Computed values

r²SCAN run on LuSF [P4/nmm] finished: ρ_calc = 8.17 g/cm^3, decomposition energy (negative if stable) = 23 meV/atom, cohesive energy of the solid = 5.94 eV/atom; vs measured: LuSF (hexagonal β, P63/mmc): density = 6.73 g/cm³ (X-ray density)